Calculated properties

| formula | symmetry | system | theory | remark | E − E(P1 ordering) [meV per atom] |
|---|---|---|---|---|---|
| Ag2GeS3SeSr | P2, monoclinic | - | M06-SX | doubtful: it includes the strain energy of another functional's geometry | 1.596 |
| Au2N4SeTe | P-1, triclinic | P-1 chemical order, 100% hetero-pairs | rev-vdW-DF2 | - | 0.346 |
| AsCd2GeP3Sn | Pc, monoclinic | - | DFT (PBEsol) | - | 42.47 |
| Ba2SiGeTe6 | P-1 | P-1 order with 100% unlike pairs | DFT (PBEsol) | - | -1.090 |